DFT results

| crystal | symmetry | functional | result |
|---|---|---|---|
| calcite-type scandium orthoborate | - | HSE06 | E_f -3.18 eV atom⁻¹ |
| Sb4O4(SO4)(OH)2 | Pca21 | HSE06 | calculated minimum vertical gap between the valence and conduction bands 4.59 eV; bandgap calculated with spin–orbit coupling (SOC) 4.56 eV |